Computed values

Nb2Ti2CN3 [No. 65], uniaxially strained by -2.25% along [001] by PET-OMat-S (machine-learned potential) -> strain energy per atom 6.282 meV per atom, uniaxial normal stress (compression negative) -8.569 GPa
Mn2Sb2O5 [No. 164] by PBE+D2 -> maximum atom-resolved spin moment 4.121 μ_B